DFT results

Task: estimate the LAK on r2SCAN geometries result for Ge:B (Fd-3m, [B] = 8.1×10²⁰ cm⁻³, 1.85% of Ge sites) (neutral dopants in a periodic supercell, undoped r2SCAN lattice parameters, without SOC, CBM taken at L) (remark: not checked against measurements).
Answer: Fermi level position below the VBM in a rigid-band model of the undoped host with the same number of holes 0.358 eV and density of states at E_F with the host bands unperturbed and E_F shifted to give the same hole concentration 3.8e+21 per eV per cm³